## hexagonal BN, V_N–C_B complex, at the measured lattice, charge +1, spin 1/2, about C2v symmetry, nucleus: B with 3 N at 1.44 to 1.50 Å, 2.45 Å from the atom with the most spin, mean of 2 alike
hybrid DFT (HSE06) results
¹¹B quadrupolar coupling constant CQ: 3.62 MHz
quadrupolar asymmetry parameter ηQ: 0.40
Voronoi spin population of the atom: 0.008 electrons
site-projected net spin of s character (PAW sphere): 0.002 electrons
integrated p spin density inside the atomic PAW sphere: 0.007 electrons